Formula  Symmetry  System  Theory  Work function φ [eV]
Ag$_{2}$Au$_{2}$AsF(010) slab  Fdd2  10.7-Å-thick slab  DFT (PBEsol)  5.66
SrPtGa  P-6m2  (11-20) surface, 4.3 Å film  HSE06 hybrid DFT  2.98